| Crystal | Symmetry | System | Method | Remark | Result | measured |
|---|---|---|---|---|---|---|
| isolated slab with 2 metal-atom layers built from bulk ferroelectric Pca21 Hf0.5Zr0.5O2 in the (010) orientation | - | polar axis c, Hf and Zr in alternate planes, with 2 H2O taken up on each face per 27 Å² cell | r2SCAN+rVV10 | this method missed its lab check | specific surface energy (mean of both faces, relative to the crystal and free H2O at 0 K) -0.09 J/m2 | - |
| NbAl3 | I4/mmm | (103) surface, outer planes as cut: Al/Al/Nb/Al at depths of 0.0/0.6/1.2/1.7 Å, axes: 3.8 × 3.8 × 8.6 Å | optB88-vdW//rev-vdW-DF2 | not checked against measurements | specific surface energy (at mid-range chemical potentials) 1.99 J/m2 | - |
| free-standing rutile (P42/mnm) SnO2(001) slab with 3 cation layers | - | bare | LDA on r2SCAN+rVV10 geometries | not checked against measurements | specific surface energy (mean of both faces) 2.40 J/m2; relative energy E_rel (bulk P42/mnm rutile = 0) 2249.8 meV per cation; absolute vacuum-level difference between the two surfaces 0.00 eV | - |
| a free-standing (110) film of 12 cation layers cut from rock salt (Fm-3m) ZnO | - | bare | PBEsol on r2SCAN+rVV10 geometries | not checked against measurements | specific surface energy (mean of both faces) 1.61 J/m2; energy relative to bulk wurtzite (P63mc) 441.0 meV per cation; energy of the crystal that it was cut from relative to the bulk wurtzite (P63mc) phase 226.5 meV per cation; absolute vacuum-level difference between the two surfaces 0.00 eV | - |
| a free-standing (100) film of 6 cation layers cut from antipolar orthorhombic (Pbca) HfO2 | - | indexed on a 10.0 × 5.2 × 5.0 Å cell, at +1.5% biaxial strain, bare | one-shot HSE06 on r2SCAN+rVV10 orbitals and geometries | not checked against measurements; it may have no barrier to the lower form; only metastable | specific surface energy (mean of both faces, relative to the equally strained crystal) 1.86 J/m2; energy difference ΔE relative to the undeformed monoclinic (P21/c) bulk crystal 601.5 meV per cation | - |
| isolated slab with 6 metal-atom layers built from bulk ferroelectric Pca21 ZrO2 in the (100) orientation | - | polar axis c, with 2 HCl taken up on each face per 26 Å² cell | PBEsol on r2SCAN+rVV10 geometries | not checked against measurements | specific surface energy (mean of both faces, relative to the crystal and free HCl at 0 K) -0.12 J/m2; relative energy (references: bulk monoclinic P21/c and free HCl, 0 K) 19.5 meV per cation; energy of the uncleaved crystal above the bulk monoclinic phase (space group P21/c) 52.3 meV per cation; energy of adsorption on the initially bare film, per HCl (negative when energetically favoured) -1.268 eV | - |
| ZrAl3 (zirconium trialuminide) | I4/mmm | (103)-oriented surface, outer planes as cut: Al/Al/Al/Zr at depths of 0.0/0.4/0.8/1.2 Å, axes: 4.0 × 4.0 × 17.3 Å | optB88-vdW//rev-vdW-DF2 | not checked against measurements | specific surface energy (at mid-range chemical potentials) 1.66 J/m2 | - |
| free-standing rutile (P42/mnm) GeO2(110) slab with 4 cation layers | - | at -2% biaxial strain, bare | LDA on r2SCAN+rVV10 geometries | not checked against measurements | specific surface energy (mean of both faces, relative to the equally strained crystal) 1.25 J/m2; energy relative to the bulk rutile (P42/mnm) phase without strain 365.7 meV per cation; energy of the equally strained crystal that it was cut from relative to the bulk rutile (P42/mnm) phase without strain 30.4 meV per cation; absolute vacuum-level difference between the two surfaces 0.00 eV | - |
| free-standing rutile (P42/mnm) TiO2(101) slab with 6 cation layers | - | 2×1 cell, with 2 × (O added as a peroxide) on each face per 50 Å² cell | r2SCAN+rVV10 | not checked against measurements | specific surface energy (mean of both faces, relative to the crystal and free O2 at 0 K) 1.59 J/m2; energy change on O2 uptake by the bare film to form peroxide, per oxygen atom added (negative if favored) 0.204 eV; absolute vacuum-level difference between the two surfaces 0.00 eV; IE shift vs. bare film (from bulk E_v, avg. of both faces) 0.48 eV | - |
| CoSi (cobalt monosilicide) | P2_13 | (201)-oriented surface, outer planes as cut: Si/Si/Si/Si at depths of 0.0/0.3/0.6/0.9 Å | RPBE//rev-vdW-DF2 | not checked against measurements | specific surface energy (at mid-range chemical potentials) 2.00 J/m2 | - |
| free-standing (0001) film of 4 cation layers cut from hexagonal (P-3m1) La2O3 | - | indexed on a 3.9 × 3.9 × 6.1 Å cell, bare | r2SCAN on r2SCAN+rVV10 geometries | not checked against measurements | specific surface energy (mean of both faces) 0.79 J/m2; energy relative to the bulk hexagonal (P-3m1) phase 329.9 meV per cation; absolute vacuum-level difference between the two surfaces 0.00 eV | - |
| NbSi2 (niobium disilicide) | P6_422 | (10-10)-oriented surface, outer planes as cut: Si/Nb2/Si/Si2 at depths of 0.0/0.8/1.5/2.2 Å | optB88-vdW//rev-vdW-DF2 | not checked against measurements | specific surface energy (at mid-range chemical potentials) 2.51 J/m2 | - |
| TiN | Fm-3m | (153) surface, unreconstructed, vicinal to N-ended (111), second lowest-energy edge termination in PBEsol at midway chemical potentials, whose least coordinated atom is N with 2 neighbours, stoichiometric | RPBE on rescaled PBEsol geometries | not checked against measurements; a single point with large forces left, so relaxing it would change the energy; may include a rearrangement that the flat terrace's cell can't make | specific surface energy (chemical potentials midway between the pure elements' limits) 3.03 J/m2 | - |
| free-standing (0001) film of 4 cation layers cut from layered hexagonal (P63/mmc) AlN | - | indexed on a 3.3 × 3.3 × 4.1 Å cell, bare | PBEsol on r2SCAN+rVV10 geometries | not checked against measurements | specific surface energy (mean of both faces) 0.96 J/m2; energy relative to bulk wurtzite (P63mc) 463.3 meV per cation; energy of the crystal that it was cut from relative to the bulk wurtzite (P63mc) phase 183.6 meV per cation; absolute vacuum-level difference between the two surfaces 0.00 eV | - |
| unsupported (100) thin film of β-phase (C2/m) Ga2O3 with a thickness of 6 cation layers | - | indexed on a 12.2 × 3.0 × 5.8 Å cell, 2×1 cell, with 4 H2O taken up on each face per 35 Å² cell | PBEsol on r2SCAN+rVV10 geometries | the same calculation in r2SCAN+rVV10 missed its lab check | specific surface energy (mean of both faces, relative to the crystal and free H2O at 0 K) -0.72 J/m2; energy of adsorption on the initially bare film, per H2O (negative when energetically favoured) -0.725 eV | - |
| TaSi2 (tantalum disilicide) | P6_422 | (10-12)-oriented surface, outer planes as cut: Ta/Ta/Si/Si at depths of 0.0/0.4/0.5/0.8 Å | optB88-vdW//rev-vdW-DF2 | not checked against measurements; the surface reconstructs far from this termination | specific surface energy (at mid-range chemical potentials) 2.68 J/m2 | - |
| RuAl (ruthenium aluminide) | Pm-3m | (501)-oriented surface, unreconstructed, vicinal to Al-ended (100), lowest-energy edge termination in PBEsol at midway chemical potentials, whose least coordinated atom is Al with 6 neighbours, with 0.5 more Al atoms per period than the crystal and its terraces would have | r2SCAN+rVV10 on rescaled PBEsol geometries | not checked against measurements | specific surface energy (chemical potentials midway between the pure elements' limits) 1.87 J/m2 | - |
| WSi2 (tungsten disilicide) | I4/mmm | (211)-oriented surface, outer planes as cut: W/Si/Si/W at depths of 0.0/0.5/0.9/1.4 Å, axes: 3.2 × 3.2 × 7.9 Å | RPBE//rev-vdW-DF2 | not checked against measurements | specific surface energy (at mid-range chemical potentials) 2.90 J/m2 | - |
| free-standing α-Al2O3 in the corundum structure (R-3c, (0001) slab, thickness = 8 cation layers) | - | indexed on a 4.8 × 4.8 × 13.0 Å cell, at -2% biaxial strain, bare | r2SCAN on r2SCAN+rVV10 geometries | not checked against measurements | specific surface energy (mean of both faces, relative to the equally strained crystal) 2.19 J/m2; energy relative to the bulk α (corundum, R-3c) phase without strain 357.9 meV per cation; energy of the equally strained crystal that it was cut from relative to the bulk α (corundum, R-3c) phase without strain 38.0 meV per cation; absolute vacuum-level difference between the two surfaces 0.00 eV | - |
| AlCu | C2/m | (201)-oriented surface, outer planes as cut: AlCu/Al/Cu2/Cu at depths of 0.0/0.1/0.7/0.8 Å, axes: 12.1 × 4.1 × 6.9 Å | r2SCAN+rVV10//rev-vdW-DF2 | not checked against measurements | specific surface energy (at mid-range chemical potentials) 1.67 J/m2 | - |
| Mo (molybdenum) | Im-3m | (433)-oriented surface, unreconstructed, vicinal to (211) | RPBE on rescaled PBEsol geometries | not checked against measurements | specific surface energy 2.84 J/m2 | Mo (Im-3m): mean surface energy = 1.96 J/m² (at melting point) |
| substrate-free cubic CeO2 film (Fm-3m fluorite phase, (111) orientation, 5 cation layers) | - | with 1 NH3 taken up on each face per 51 Å² cell | r2SCAN+rVV10 | not checked against measurements | specific surface energy (mean of both faces, relative to the crystal and free NH3 at 0 K) 0.83 J/m2; energy relative to the bulk cubic (fluorite, Fm-3m) phase and free NH3 at 0 K 263.6 meV per cation; energy of adsorption on the initially bare film, per NH3 (negative when energetically favoured) -0.724 eV | - |
| VSi2 (vanadium disilicide) | P6_222 | (10-12)-oriented surface, outer planes as cut: Si/VSi/V/VSi at depths of 0.0/0.4/0.8/1.2 Å | optB88-vdW//rev-vdW-DF2 | not checked against measurements | specific surface energy (at mid-range chemical potentials) 2.57 J/m2 | - |